With r2SCAN+rVV10//rev-vdW-DF2, we obtain for the reaction Rh(CH2CHCH2)3* + H* → Rh(CH2CHCH2)2* + CH3CHCH2* on Si-terminated MnP-type RhSi(011) (axes b < a < c) (remark: the same calculation in rev-vdW-DF2 missed its lab check; the saddle is only one stage's, and another may be higher; the barrier may be too low, as DFT didn't follow the whole path; DFT didn't follow the whole path) an E_TS − E_IS, with the reactants adsorbed separately as the initial state of 1.14 eV.